monoclinic magnesium cadmium zinc oxide (Mg2CdZnO4) (Cm, #8), (010) face, t_film = 8.4 Å
functional: HSE06
theoretical lowest direct bandgap: 3.073 eV

Nb2AlC MAX phase, (10-10) face, t_film = 8.0 Å
functional: r2SCAN
theoretical energy band gap: 0.0 eV
experimental value: bulk Nb2AlC (MAX phase, P63/mmc): band gap 0 eV (a metal, no gap)

SnSi4C3Ge2 (P3m1), neutral Ge vacancy (3-fold site), 30-atom cell
functional: AM05
DOS near EF (about ±0.4 eV): 0.149 states/eV per atom

monoclinic InAlGa2As3Sb (Cm, #8)
functional: PBEsol
enthalpy of formation: -0.2 eV per atom

trigonal potassium silver bromide (KAgBr2) (P-3m1, #164), (10-10) face, t_film = 11.0 Å
functional: PBE+D3
conduction band minimum below the vacuum level: 3.3 eV

cubic ordered Al0.75In0.25P (P-43m, #215)
functional: PBEsol
longitudinal sound velocity vl (polycrystalline): 6.672 km s⁻¹
transverse acoustic velocity vT in polycrystalline form: 3.674 km s⁻¹
elastic Debye temperature θD: 437.9 K

tetragonal Si3CGe2 (I-4m2, #119), neutral vacancy on the germanium sublattice, 30-atom supercell
functional: GFN1-xTB (tight binding)
DOS near EF (about ±0.4 eV): 0.047 states/eV per atom

ScAlO3 (R3c), (11-20) surface, 7.5 Å film
functional: LDA
conduction band minimum below the vacuum level: 3.1 eV

Co-Cu compound CoCu4, (100)-oriented film, thickness ≈ 7 Å, indexed as {211} in the underlying cubic cell
functional: PBEsol
DOS near EF (about ±0.2 eV): 0.879 states/eV per atom
spin polarization P close to the Fermi level: -55.62 %
largest single-site spin moment (m_max): 1.552 Bohr magnetons

cubic Ag-Cd compound AgCd (Pm-3m, #221), (110) face, t_film = 11.7 Å
functional: WC
remark: doubtful: it includes the strain energy of another functional's geometry
specific surface energy: 0.9 J/m^2

MgZn3O4 (P3m1), (11-20) surface, 4.8 Å film
functional: HSE06@PBE
ionization energy: 7.2 eV

monoclinic In4BAs2Sb3 (Cm, #8), neutral vacancy on the antimony sublattice (next to 4 In), 30-atom supercell, referenced to the pure elements
functional: r2SCAN
remark: doubtful: it includes the strain energy of another functional's geometry
formation energy E_f: 1.4 eV